DFT results

- Si2N2O (Cmc21), Cr on Si's site, net spin 3 μB at charge -1 and 4 μB at charge -2: hybrid DFT (HSE06) (remark: such values missed their lab check) PL band width W(0 K) for hole capture by the -2 state 0.61 eV